Simulation summary

orthorhombic MnFeCo2Pd2Ni2 (space group Pmmm), m/n superlattice, m = 1, n = 1
functional: r2SCAN+rVV10
magnetic moment: 1.6 μB/atom

monoclinic Ag2CoSn (space group Pm)
functional: r²SCAN
magnetic moment: 0.4 μB/atom

NiClBr, sheet
functional: PBE+D3(BJ)
magnetic moment: 0.7 μB/atom

tetragonal MnNi3Al2Zn2 (space group P4/mmm), m/n superlattice, m = 4, n = 4
functional: PBEsol
magnetic moment: 0.3 μB/atom

CoO2, sheet, bilayer, 0° twist, O over deeper-lying O
functional: rev-vdW-DF2
magnetic moment: 0.3 μB/atom

CoRuO3 (space group R3c)
functional: PBE
remark: not the ground state
magnetic moment: 0.5 μB/atom

tetragonal Fe4CoCuNi2 (space group P4/mmm), m/n superlattice, m = 1, n = 1
functional: PBEsol
magnetic moment: 1.6 μB/atom

FeCoB2 (space group Pmn21)
functional: PBEsol
magnetic moment: 0.3 μB/atom

hexagonal Mn2CoNiSi2 (space group P-6m2), m/n superlattice, m = 1, n = 1
functional: r²SCAN
magnetic moment: 1.0 μB/atom

hexagonal ordered CsVI1.5Br1.5 (space group P-6m2), m/n superlattice, m = 1, n = 1
functional: PBEsol0
magnetic moment: 0.6 μB/atom

Mn2Fe2Pt2CoNi (space group Pm), 1 + 1 superlattice
functional: LDA (VWN)
magnetic moment: 1.6 μB/atom